{"formula": "Ba2MgAg3Sn4 intermetallic", "sg": "P-4m2", "xc": "HSEsol", "density of states within about 0.4 eV of the Fermi level [states/eV per atom]": 0.366}